Simulation summary

DD-RSH-CAM gives the Mn_i defect in cubic O3Y2 (Ia-3, No. 206) (remark: a lower state may be missing; less sure for a partly filled d or f shell; a charge may not be stable; the carriers may be the host's own; the host's gap may be too wide; this method missed its lab check) a trap level E_t − E_v (-1/-2) of 6.74 eV and a trap depth E_c − E_t (-1/-2) of 0.34 eV.
r2SCAN+rVV10 with HSE06 band edges predicts that the F_Se defect in ordered GeSe0.25S0.75 (P-1, No. 2) (ordered alloy) (remark: this method missed its lab check) has a trap level E_t − E_v (+1/-1) of 0.95 eV and a trap depth E_c − E_t (+1/-1) of 0.67 eV.
HISS gives a vacancy of C next to interstitial H in 4H-SiC (P63mc) (on the quasi-cubic site of C, net spin 1 μB at charge +2 and 0 μB at charge +1, in a metastable form at charge +2) (remark: one charge is never the lowest (negative U); this method missed its lab check) a trap level E_t − E_v (+2/+1) of 1.05 eV and a trap depth E_c − E_t (+2/+1) of 2.63 eV.
HSE06 gives the (Zr_Al–S_N) defect complex in wurtzite AlN (ground-state structure at each charge state q) (remark: not checked against measurements) a trap level E_t − E_v (+1/0) of 4.35 eV, a ∂(ε(+1/0) − E_VBM)/∂P of 5 meV/GPa and a ∂(E_CBM − ε(+1/0))/∂P of 39 meV/GPa.
HSE06 gives the H_As defect in ordered AlSb0.125As0.875 (F-43m, No. 216) (site 24g of an ordered alloy, 4 Al neighbours, ⟨d⟩ = 2.47 Å) (remark: a charge may not be stable) a trap level E_t − E_v (0/-1) of 1.55 eV, a trap depth E_c − E_t (0/-1) of 0.12 eV, a trap level E_t − E_v (-1/-2) of 1.64 eV and a trap depth E_c − E_t (-1/-2) of 0.03 eV.
r2SCAN+rVV10 on r2SCAN geometries gives interstitially incorporated Zr in amorphous Si3N4 (averaged over the lowest-energy site in each cell) (remark: not checked against measurements; a learned potential made the glass; the guest binds to a flaw of the glass in some cells) a trap level E_t − E_v (+4/+2) of 0.43 eV and a trap level E_t − E_v (+2/0) of 1.32 eV.
DD-RSH-CAM gives Ni on Ga's site in Ga3AlP4 (P-43m) (an ordered alloy) (remark: less sure for a partly filled d or f shell; this method missed its lab check) a trap level E_t − E_v (0/-1) of 0.22 eV and a trap depth E_c − E_t (0/-1) of 2.16 eV.
r2SCAN gives Mn on In's site in bixbyite In2O3 (Ia-3) (on the In site with 6 O neighbours at a mean 2.19 Å, net spin 3 μB at charge +1 and 4 μB at charge 0, in a metastable form at charge +1) (remark: this method missed its lab check) a trap level E_t − E_v (+1/0) of 1.43 eV and a trap depth E_c − E_t (+1/0) of 0.24 eV.
r2SCAN with HSE06 band edges predicts that the Co_Al defect in ordered Ga0.25Al0.75P (P-43m, No. 215) (ordered alloy) (remark: less sure for a partly filled d or f shell; this method missed its lab check) has a trap level E_t − E_v (+1/0) of 0.43 eV, a trap depth E_c − E_t (+1/0) of 1.87 eV, a trap level E_t − E_v (0/-1) of 0.72 eV and a trap depth E_c − E_t (0/-1) of 1.58 eV.
HSE06 gives the (Mg_Si–Ga_Si) defect complex in alpha-quartz O2Si (ground-state structure at each charge state q) (remark: not checked against measurements) a trap level E_t − E_v (0/-1) of 2.44 eV.
HSEsol gives the (Zn_Cu–Na_Cu) defect complex in cuprite Cu2O (ground-state structure at each charge state q) (remark: not checked against measurements) a trap level E_t − E_v (0/-1) of 1.82 eV, a ∂(ε(0/-1) − E_VBM)/∂P of -7 meV/GPa and a ∂(E_CBM − ε(0/-1))/∂P of 30 meV/GPa.
DD-r2SCAN predicts that the (Zr_Al–N_O) defect complex in alpha-Al2O3 (R-3c, No. 167) (ground-state structure at each charge state q) (remark: its two charges lie on unlike sites or axes; not checked against measurements) has a trap level E_t − E_v (+1/0) of 3.30 eV, a ∂(ε(+1/0) − E_VBM)/∂P of -2 meV/GPa and a ∂(E_CBM − ε(+1/0))/∂P of 52 meV/GPa.
r2SCAN gives Ti on Zr's site in monoclinic ZrO2 (P21/c) (net spin 0 μB at charge 0 and 1 μB at charge -1) (remark: this method missed its lab check) a trap level E_t − E_v (0/-1) of 3.34 eV and a trap depth E_c − E_t (0/-1) of 0.82 eV.
r2SCAN+rVV10 with HSE06 band edges gives Cd on Sb's site in orthorhombic Sb2Se3 (Pnma) (on the 4c site with 6 Se neighbours at a mean 2.95 Å) (remark: this method missed its lab check) a trap level E_t − E_v (+1/-1) of 0.31 eV and a trap depth E_c − E_t (+1/-1) of 1.10 eV.
r2SCAN with HSE06 band edges gives the Co_i defect in hexagonal La2O3 (P-3m1, No. 164) (remark: a lower state may be missing; less sure for a partly filled d or f shell; r2SCAN misplaces the host's 4f levels; the host's gap may be too narrow) a trap level E_t − E_v (+3/+2) of 1.18 eV, a trap depth E_c − E_t (+3/+2) of 4.10 eV, a trap level E_t − E_v (+2/+1) of 2.21 eV, a trap depth E_c − E_t (+2/+1) of 3.07 eV, a trap level E_t − E_v (+1/-1) of 3.89 eV and a trap depth E_c − E_t (+1/-1) of 1.39 eV.
HSE06 predicts that isolated H adatom on an unsupported BiOCl monolayer (remark: the same atoms are lower as another defect; such values missed their lab check) has a trap level E_t − E_v (0/-1) of 1.83 eV, a trap depth E_c − E_t (0/-1) of 1.94 eV and a CTL (0/-1) w.r.t. vacuum of -6.35 eV.